With PET-OMAD-S (machine-learned potential), we obtain for a substitutional indium impurity at the scandium site (next to 3 C) in rhombohedral Sc₈C₃O (R3̄m) (1 in 16) a ΔE_sub of 1.25 eV.
Calculations on rhombohedral ZrNa₂TeO₆ (R3̄) with HSE06 yield a calculated largest eigenvalue gap in the neighborhood of the Fermi level of 4.623 eV and a calculated energy separation between the highest filled and lowest empty states of 4.623 eV.
Calculations on a neutral oxygen-site vacancy (site 4 of 4) in tetragonal NbTaO₄ (I4₁) (24-atom cell) with GGA-PBEsol yield a density of states N(E) averaged over approximately EF ± 0.4 eV of 0.257 states/eV per atom.
Calculations on the (112̄0) rhombohedral Al₃Ag₄ surface (R3m) (5.8 Å film) with LDA yield an electron work function of 4.30 eV.
With HSE06, we obtain for the (010) monoclinic Y₅S₆ surface (C2/m) (5.8 Å film) an electron work function of 2.70 eV.
With r2SCAN+D3(BJ), we obtain for an isolated sheet of rhombohedral Bi₂Se₂Te (R3m) (1 layer) (remark: doubtful) an electron affinity (EA) of 4.40 eV.
Calculations on tetragonal CuCa₃N₂O (P4/mmm) with HISS yield a density of states N(E) averaged over approximately EF ± 0.4 eV of 0.373 states/eV per atom.
With LDA, we obtain for the (001) surface of Ca2NH (Fd-3m) (12.5 Å film) a calculated band gap Eg of 1.50 eV.
With TPSS, we obtain for monoclinic RhPtCa₂Si₂ (P2₁/m) a density of states N(E) averaged over approximately EF ± 0.4 eV of 0.549 states/eV per atom.
With GGA-PBEsol, we obtain for tetragonal AuSrP (I4̄m2) (remark: without LO-TO splitting) a highest optical phonon frequency at Γ of 311 1/cm.
With GGA-PBEsol, we obtain for the (11-20) surface of BaZrO3 (R-3c) (8.9 Å film) a surface energy σ of 1.24 J/m2.
With MS2, we obtain for a neutral magnesium-site vacancy (site 2 of 5) in trigonal Zn₃Mg₅O₈ (P3m1) (48-atom cell, from the pure elements) (remark: doubtful: it includes the strain energy of another functional's geometry) an E_form of 8.22 eV.